Computed values

- COTe [R3m]: rVV10 (remark: without LO-TO splitting) highest Γ-point phonon frequency 1877 cm⁻¹
- Rb2K2CdP2 [R-3m]: PET-OMat-S (machine-learned potential) enthalpy of formation -0.34 eV atom⁻¹
- Cu4Zn2SiGeSe6Te2 [Pm]: HSE06 computed lowest direct bandgap 0.889 eV
- Na2ZnSnCl6 [R3]: PBEsol enthalpy of formation -1.38 eV atom⁻¹
- YAuOTe [Cmme]: r2SCANh computed energy gap 0.91 eV
- CO2 (carbon dioxide) [Pnma], 0.5 GPa: rev-vdW-DF2 hole effective mass (harmonic mean over directions) 3.690 m_e
- Rb4NaLiB2P4 [Cm]: DD-RSH-CAM computed energy gap 3.05 eV
- C24H16 [P2_1], 8 GPa: rVV10 (remark: doubtful: the gap is so narrow that the bands may be inverted) hole effective mass (harmonic mean over directions) 1.002 m_e
- ZrS2 (zirconium disulfide) [R-3m]: LDA second-order elastic constant C33 41.98 GPa, second-order elastic constant C44 2.82 GPa, Poisson's ratio (Voigt–Reuss–Hill average) 0.298
- Ga3Al5PAs7 [Pm], +1.6% strain applied along the [001] axis: HSE06 computed lowest direct bandgap 1.875 eV, strain energy E_s 2.326 meV atom⁻¹, applied uniaxial stress (σ > 0 for tension) 2.127 GPa
- Hf2Ge [I4/mcm], +1.6% (110) biaxial strain: HSE06 (remark: doubtful) mean density of states in a window of roughly ±0.2 eV centred on E_F 0.361 states/eV per atom
- PbHg2S3 [P3m1]: MACE-MPA-0 (machine-learned potential) average volume per atom 29.9 Å3/atom
- MgCdS2 [P3m1]: r2SCAN average volume per atom 24.0 Å3/atom
- Co4Cu3 [I4/mmm], -1% uniaxial strain along [100]: MACE-MPA-0 (machine-learned potential) strain energy E_s 0.715 meV atom⁻¹, applied uniaxial stress (σ > 0 for tension) -2.049 GPa
- Sc5In4Ge [P4/mmm]: OFR2 mean density of states in a window of roughly ±0.2 eV centred on E_F 0.996 states/eV per atom
- Ba2CaF6 [I4/mmm]: PET-MAD-S 1.6 (machine-learned potential) average volume per atom 16.9 Å3/atom